Computed values

dissociation step *SiH(CH3)3 → *SiH(CH3)2 + *CH3 on I/Mo(110) with 5.3 I atoms per nm² already on the surface, supercell area of 1.12 nm²; rev-vdW-DF2 (remark: this method missed its lab check on clean surfaces' barriers; the barrier may be too high, as the path starts above the reactants' lowest state; the layer rearranges into a higher form than its reference, and a lower one may exist; only an estimate, as no saddle converged); E_a from the adsorbed reactant: 1.10 eV; apparent activation energy relative to the gas-phase reactant: 0.77 eV; TS energy shift, covered minus clean surface, gas-referenced: 0.52 eV
H2O(ad) → OH(ad) + H(ad) on Cp/Ir(211) (Cp precoverage 1.6 × 10¹⁴ cm⁻²), supercell area of 1.82 nm²; rev-vdW-DF2 (remark: this method missed its lab check on clean surfaces' barriers); E_a from the adsorbed reactant: 0.56 eV; E_TS − E(separately adsorbed products): 1.25 eV